Within PBEsol, Mg3Cd (Pm-3m) is found to have a mean density of states in a window of roughly ±0.2 eV centred on E_F of 0.416 states/eV per atom, a mean Fermi velocity ⟨v_F⟩ of 10.59 10⁵ m/s, a modulus of rigidity (Hill average) of 17.08 GPa, a Young's modulus E in the Hill approximation of 45.27 GPa, an elastic modulus C11 of 57.53 GPa and an elastic modulus C12 of 36.00 GPa.
Within r²SCAN+D3(BJ), tetragonal NbOCl₃ (#136) (-3.6% (001) biaxial strain) is found to have a strain energy E_s of 8.457 meV/atom and a ⟨σ_∥⟩ (tension positive) of -1.647 GPa.
Within SevenNet-l3i5 (machine-learned potential), monoclinic Pb₂GeSiO₈ (#12) is found to have a min. optical phonon freq. at Γ (imag. as negative) of 63.02 cm^-1.
In experiments on TiO2 (rutile, P42/mnm), the bulk modulus is 222 GPa (isothermal, K' fixed at 4, high-pressure compression). rutile TiO₂ (#136) (lattice parameters set to MoO₂ values) was studied in MACE-MPA-0 (machine-learned potential), where its bulk modulus B_0 equals 118 GPa.
Within MACE-MPA-0 (machine-learned potential), tetragonal ordered PbSe₀.₅Te₀.₅ (#123) is found to have a heat of formation of -0.5 eV atom⁻¹.
TaW4 (C2/m) was studied in PET-OMat-S (machine-learned potential), where its bulk modulus B_0 equals 273 GPa.
tetragonal Pb₃ZrTi₂O₉ (#99) was studied in PBE, where its min. optical phonon freq. at Γ (imag. as negative) equals 28.33 cm^-1.
Within LDA, rhombohedral GaLu₃O₆ (#146) is found to have a m_e* of 0.36 m₀.